Computed values

a Si dangling bond (backed by three O) near the interface of SiO2 on Si(001) (model 2), 2.6 Å into the amorphous SiO2 from interface 1, total charge 0, reaction: Si-F + H2O → Si-OH + HF; RPBE + transition-state theory with a kT/h prefactor (remark: one path at one site in one model; not checked against measurements); log10 k_f (k_f in s⁻¹, ZPE-corrected) at 125 °C: -9.6; log10 k_f (k_f in s⁻¹, ZPE-corrected) at 400 °C: -0.2; common logarithm of the zero-point-corrected back-reaction rate in s⁻¹ at 125 °C: 4.7; common logarithm of the zero-point-corrected back-reaction rate in s⁻¹ at 400 °C: 8.3